First-principles data

[RPBE] Ti-for-Si substitution at the Σ5 (310)[001] STGB of fluorite CoSi₂, 1 solute atom per 0.89 nm² (remark: not checked against measurements; the solute relaxes over 1 Å off that site): segregation energy from a substitutional site in bulk CoSi2 (negative if bound) (most stable site) = -1.10 eV